DFT results

Formula	Case	Method	Remark	Result
bare Cu(111)	reaction [C4H10Si]H* + Ru(EtCp)2 → [C4H10Si]Ru(EtCp)* + EtCpH (Ru(EtCp)2 = bis(ethylcyclopentadienyl)ruthenium) at a full inhibitor layer of butylsilane (bound by SiH3(nBu) → SiC4H11* + ½ H2; 6.1 per nm²), less one molecule per cell,, 1.48 nm² cell, gas at 10 Pa	transition-state theory on rev-vdW-DF2//r²SCAN+rVV10	not checked against measurements; from a constrained structure, not a true saddle; its electronic state is in doubt; with estimated vibrations	common logarithm of the forward reaction rate coefficient (per second, from the adsorbed state) at 250 °C -44.4
product state of O-H* + MoCp2H2 → O-MoH(C5H5)2* + H2 on a-HfO2 at 6.7 OH nm⁻²	reaction MoH(C5H5)2* + H2 → MoH2(C5H5)* + CpH, 10 Pa gas pressure, 1.19 nm² cell	transition-state theory on ωB97M-V//r²SCAN+rVV10	not checked against measurements; a lower path may exist; one patch of a glass that a learned potential made; the reference surface relaxed to a lower form; with estimated vibrations	common logarithm of the forward reaction rate coefficient (per second, from the adsorbed state) at 250 °C -7.8
amorphous SiO2 surface with an OH density of 4.1 nm⁻²	reaction O-H* + MoCl5 → O-MoCl4* + HCl at a full inhibitor layer of benzoic acid (bound by PhCOOH + OH* → C7H5O2* + H2O; 3.4 per nm²), 10 Pa gas pressure, 1.45 nm² cell	transition-state theory on HSE06-D3(BJ)//r²SCAN+rVV10	not checked against measurements; a higher saddle may lie on the way; one patch of a glass that a learned potential made; the slab has a lower form; with estimated vibrations	common logarithm of the forward reaction rate coefficient (per second, from the adsorbed state) at 400 °C -11.8
bare W(110)	reaction [C2H5O]* + HfCl4 → Cl* + [C2H5O]HfCl3 at a full inhibitor layer of ethanol (bound by EtOH → C2H5O* + ½ H2; 6.7 per nm²), less one molecule per cell,, 1.48 nm² cell, gas at 10 Pa	transition-state theory on optB88-vdW//r²SCAN+rVV10	not checked against measurements; from a constrained structure, not a true saddle; the reference layer relaxed to a lower form; the top may be a constrained point on the way into the layer; with estimated vibrations	common logarithm of the forward reaction rate coefficient (per second, from the adsorbed state) at 250 °C 0.9
clean TiN (100) facet	reaction Mo(cht)(CO)3 → Mo(cht)(CO)2* + CO* (Mo(cht)(CO)3 = tricarbonyl(cycloheptatriene)molybdenum) at a full inhibitor layer of 3-hexyne (bound by hexyne → C6H9* + ½ H2; 2.8 per nm²), 10 Pa gas pressure, 1.78 nm² cell	transition-state theory on optB88-vdW//r²SCAN+rVV10	not checked against measurements; from a constrained structure, not a true saddle; with estimated vibrations	common logarithm of the forward reaction rate coefficient (per second, from the adsorbed state) at 250 °C -7.8
amorphous Si3N4 with 4.3 F and 4.3 NH per nm²	reaction N-H* + Ru(dmbd)(CO)3 → N-Ru(CO)3(dmbd·H)* (Ru(dmbd)(CO)3 = tricarbonyl(2,3-dimethylbutadiene)ruthenium), 1.16 nm² cell, gas at 10 Pa	transition-state theory on optB88-vdW//r²SCAN+rVV10	r2SCAN+rVV10 missed its lab check on sticking probabilities; its edge-sharing tetrahedra may be unusually reactive; one patch of a glass that a learned potential made; the slab has a lower form; with estimated vibrations	common logarithm of the forward reaction rate coefficient (per second, from the adsorbed state) at 250 °C -5.7
pristine Ru(0001)	reaction Ru(tmm)(CO)3 → C7H5O3Ru* + H* (by C-H scission; Ru(tmm)(CO)3 = tricarbonyl(trimethylenemethane)ruthenium) at a full inhibitor layer of (dimethylamino)dimethyl(octyl)silane (bound by SiMe2(nOct)(NMe2) → SiC12H28N* + ½ H2; 1.9 per nm²), 10 Pa gas pressure, 1.57 nm² cell	transition-state theory on optB88-vdW//r²SCAN+rVV10	not checked against measurements; an unconfirmed saddle; with estimated vibrations	common logarithm of the forward reaction rate coefficient (per second, from the adsorbed state) at 250 °C 3.6
bare amorphous Al2O3	reaction SiMe3(NMe2) → SiC4H12N* + CH3* (SiMe3(NMe2) = (dimethylamino)trimethylsilane), 1.11 nm² cell, gas at 10 Pa	transition-state theory on ωB97M-V//r²SCAN+rVV10	r2SCAN+rVV10 missed its lab check on sticking probabilities; one patch of a glass that a learned potential made	common logarithm of the forward reaction rate coefficient (per second, from the adsorbed state) at 250 °C 2.5; common logarithm of the rate coefficient for the reverse process (per second) at 250 °C -3.2; log10 of the site-normalised forward rate (s⁻¹) at 250 °C, reverse step neglected 2.5
Si0.5Ge0.5(100) carrying OH on the Si and H on the Ge of each dimer, alternately on either side of the row	reaction MoO2Cl2 → MoO2Cl* + Cl* (opening one of the surface's Si-Ge bonds), 10 Pa gas pressure, 1.22 nm² cell	transition-state theory on rev-vdW-DF2//r²SCAN+rVV10	this method missed its lab check on sticking probabilities; a lower, reacted state exists; one random arrangement of the alloy; other bonds change too; with estimated vibrations	common logarithm of the forward reaction rate coefficient (per second, from the adsorbed state) at 250 °C 6.9
hydroxylated m-ZrO2(-111) with 4.5 bridging OH/nm²	reaction O-H* + Ru(C6H6)(chd) → O-Ru(chd)(C6H6·H)* (Ru(C6H6)(chd) = (benzene)(1,3-cyclohexadiene)ruthenium), 10 Pa gas pressure, 1.33 nm² cell	transition-state theory on ωB97M-V//r²SCAN+rVV10	r2SCAN+rVV10 missed its lab check on sticking probabilities; a higher saddle may lie on the way; a lower path may exist; with estimated vibrations	common logarithm of the forward reaction rate coefficient (per second, from the adsorbed state) at 250 °C -14.1
pristine Mo(110)	reaction [C4H9S]* + ZnEt2 → Et* + [C4H9S]ZnEt (ZnEt2 = diethylzinc) at a full inhibitor layer of butanethiol (bound by BuSH → C4H9S* + ½ H2; 5.9 per nm²), 10 Pa gas pressure, 1.54 nm² cell	transition-state theory on rev-vdW-DF2//r²SCAN+rVV10	not checked against measurements; from a constrained structure, not a true saddle; the products lie above the transition state; the top may be a constrained point on the way into the layer; with estimated vibrations	common logarithm of the forward reaction rate coefficient (per second, from the adsorbed state) at 250 °C -11.3
wurtzite CoO(0001) with 5.7 bridging OH per nm² (a model of cobalt's native oxide)	reaction O-H* + Ru(EtCp)2 → O-Ru(EtCp)* + EtCpH (Ru(EtCp)2 = bis(ethylcyclopentadienyl)ruthenium) at a full inhibitor layer of (dimethylamino)trimethylsilane (bound by SiMe3(NMe2) + H* → SiC3H9* + C2H7N; 2.8 per nm²), less one molecule per cell,, 1.40 nm² cell, gas at 10 Pa	transition-state theory on rev-vdW-DF2//r²SCAN+rVV10	not checked against measurements; this method nearly closes the oxide's gap; with estimated vibrations	common logarithm of the forward reaction rate coefficient (per second, from the adsorbed state) at 250 °C -11.1